Calculations on vacancy-ordered double perovskite cesium hafnium iodide with GGA-PBEsol (remark: doubtful) yield an electron effective mass of 0.94 m_e.